## N5Nb4 [I4/m], r2SCAN-relaxed structure
PBEsol + Boltzmann transport with a constant relaxation time results
remark: the same calculation in r2SCAN missed its lab check on Hall coefficients for a constant mean free path; so anisotropic that a polycrystal's value can lie far from the mean
ordinary Hall effect (OHE) coefficient in a weak a-axis magnetic field at 295 K (negative for electrons): -1.51 ×10⁻¹⁰ m³/C
low-field ordinary Hall coefficient RH at 295 K for B ∥ c: -5.65 ×10⁻¹⁰ m³/C
orientation-averaged normal Hall coefficient at 295 K (low field, negative for n-type conduction): -2.89 ×10⁻¹⁰ m³/C

## D022 Al3Nb [I4/mmm], r2SCAN structure
LAK + Boltzmann transport with a constant mean free path results
remark: the same calculation in r2SCAN missed its lab check; the mean Hall coefficient's sign depends on the scattering that is assumed
ordinary Hall effect (OHE) coefficient in a weak a-axis magnetic field at 295 K (negative for electrons): -1.30 ×10⁻¹⁰ m³/C
low-field ordinary Hall coefficient RH at 295 K for B ∥ c: 91.5 ×10⁻¹⁰ m³/C
orientation-averaged normal Hall coefficient at 295 K (low field, negative for n-type conduction): 29.6 ×10⁻¹⁰ m³/C

## LaPdHg [P-62m], r2SCAN structure
PBEsol + Boltzmann transport with a constant mean free path results
remark: the same calculation in r2SCAN missed its lab check
ordinary Hall effect (OHE) coefficient in a weak a-axis magnetic field at 295 K (negative for electrons): -0.743 ×10⁻¹⁰ m³/C
low-field ordinary Hall coefficient RH at 295 K for B ∥ c: -2.07 ×10⁻¹⁰ m³/C
orientation-averaged normal Hall coefficient at 295 K (low field, negative for n-type conduction): -1.19 ×10⁻¹⁰ m³/C

## Ta2Si [I4/mcm], r2SCAN structure
LAK + Boltzmann transport with a constant relaxation time results
remark: the same calculation in r2SCAN missed its lab check on Hall coefficients for a constant mean free path
ordinary Hall effect (OHE) coefficient in a weak a-axis magnetic field at 295 K (negative for electrons): -2.39 ×10⁻¹⁰ m³/C
low-field ordinary Hall coefficient RH at 295 K for B ∥ c: -7.01 ×10⁻¹⁰ m³/C
orientation-averaged normal Hall coefficient at 295 K (low field, negative for n-type conduction): -3.93 ×10⁻¹⁰ m³/C

## Rh8Zn5B4 [Cmmm], r2SCAN structure, axes c < a < b
HSE06 + Boltzmann transport with a constant relaxation time results
remark: the same calculation in r2SCAN missed its lab check on Hall coefficients for a constant mean free path; so anisotropic that a polycrystal's value can lie far from the mean
ordinary Hall effect (OHE) coefficient in a weak a-axis magnetic field at 295 K (negative for electrons): 3.23 ×10⁻¹⁰ m³/C
ordinary Hall effect (OHE) coefficient in a weak b-axis magnetic field at 295 K (negative for electrons): 1.56 ×10⁻¹⁰ m³/C
low-field ordinary Hall coefficient RH at 295 K for B ∥ c: -0.403 ×10⁻¹⁰ m³/C
orientation-averaged normal Hall coefficient at 295 K (low field, negative for n-type conduction): 1.46 ×10⁻¹⁰ m³/C

## Li4La3Ge4 [Immm], r2SCAN structure, axes a < b < c
r²SCAN + Boltzmann transport with a constant mean free path results
remark: this method missed its lab check; so anisotropic that a polycrystal's value can lie far from the mean
ordinary Hall effect (OHE) coefficient in a weak a-axis magnetic field at 295 K (negative for electrons): -4.54 ×10⁻¹⁰ m³/C
ordinary Hall effect (OHE) coefficient in a weak b-axis magnetic field at 295 K (negative for electrons): 13.7 ×10⁻¹⁰ m³/C
low-field ordinary Hall coefficient RH at 295 K for B ∥ c: 14.8 ×10⁻¹⁰ m³/C
orientation-averaged normal Hall coefficient at 295 K (low field, negative for n-type conduction): 8.01 ×10⁻¹⁰ m³/C

## RhBe [Pm-3m]
r²SCAN + Boltzmann transport with electron-phonon scattering results
remark: this method missed its lab check on Hall coefficients for a constant mean free path
ordinary Hall coefficient for ωcτ ≪ 1 at 295 K (RH < 0 for electrons): 1.29 ×10⁻¹⁰ m³/C
Hall mobility limited by electron-phonon scattering at T = 295 K: 22 cm2/V·s

## La3Pt4Zn4 [Immm], r²SCAN geometry, a < b < c setting
HSE06 + Boltzmann transport with a constant relaxation time results
remark: the same calculation in r2SCAN missed its lab check on Hall coefficients for a constant mean free path; the mean Hall coefficient's sign depends on the scattering that is assumed; so anisotropic that a polycrystal's value can lie far from the mean
ordinary Hall effect (OHE) coefficient in a weak a-axis magnetic field at 295 K (negative for electrons): 5.95 ×10⁻¹⁰ m³/C
ordinary Hall effect (OHE) coefficient in a weak b-axis magnetic field at 295 K (negative for electrons): -0.387 ×10⁻¹⁰ m³/C
low-field ordinary Hall coefficient RH at 295 K for B ∥ c: -0.129 ×10⁻¹⁰ m³/C
orientation-averaged normal Hall coefficient at 295 K (low field, negative for n-type conduction): 1.81 ×10⁻¹⁰ m³/C

## LaRhSn [P-62m], r2SCAN structure
HSE06 + Boltzmann transport with a constant mean free path results
remark: the same calculation in r2SCAN missed its lab check
ordinary Hall effect (OHE) coefficient in a weak a-axis magnetic field at 295 K (negative for electrons): -0.232 ×10⁻¹⁰ m³/C
low-field ordinary Hall coefficient RH at 295 K for B ∥ c: 6.60 ×10⁻¹⁰ m³/C
orientation-averaged normal Hall coefficient at 295 K (low field, negative for n-type conduction): 2.05 ×10⁻¹⁰ m³/C

## GeRh2 [Pnma], r2SCAN-optimized geometry with lattice parameters b < a < c
r²SCAN+SOC + Boltzmann transport with a constant mean free path results
remark: the same calculation in r2SCAN missed its lab check
ordinary Hall effect (OHE) coefficient in a weak a-axis magnetic field at 295 K (negative for electrons): 1.80 ×10⁻¹⁰ m³/C
ordinary Hall effect (OHE) coefficient in a weak b-axis magnetic field at 295 K (negative for electrons): -1.62 ×10⁻¹⁰ m³/C
low-field ordinary Hall coefficient RH at 295 K for B ∥ c: -3.52 ×10⁻¹⁰ m³/C
orientation-averaged normal Hall coefficient at 295 K (low field, negative for n-type conduction): -1.11 ×10⁻¹⁰ m³/C

## hexagonal GePd2, r2SCAN-relaxed structure
r²SCAN+SOC + Boltzmann transport with a constant relaxation time results
remark: the same calculation in r2SCAN missed its lab check on Hall coefficients for a constant mean free path; the mean Hall coefficient's sign depends on the scattering that is assumed
ordinary Hall effect (OHE) coefficient in a weak a-axis magnetic field at 295 K (negative for electrons): 2.15 ×10⁻¹⁰ m³/C
low-field ordinary Hall coefficient RH at 295 K for B ∥ c: -5.20 ×10⁻¹⁰ m³/C
orientation-averaged normal Hall coefficient at 295 K (low field, negative for n-type conduction): -0.300 ×10⁻¹⁰ m³/C

## TaCoSi [Pnma], r2SCAN structure, axes b < a < c
LAK + Boltzmann transport with a constant relaxation time results
remark: the same calculation in r2SCAN missed its lab check on Hall coefficients for a constant mean free path; the mean Hall coefficient's sign depends on the scattering that is assumed
ordinary Hall effect (OHE) coefficient in a weak a-axis magnetic field at 295 K (negative for electrons): -36.8 ×10⁻¹⁰ m³/C
ordinary Hall effect (OHE) coefficient in a weak b-axis magnetic field at 295 K (negative for electrons): 1.40 ×10⁻¹⁰ m³/C
low-field ordinary Hall coefficient RH at 295 K for B ∥ c: -8.49 ×10⁻¹⁰ m³/C
orientation-averaged normal Hall coefficient at 295 K (low field, negative for n-type conduction): -14.6 ×10⁻¹⁰ m³/C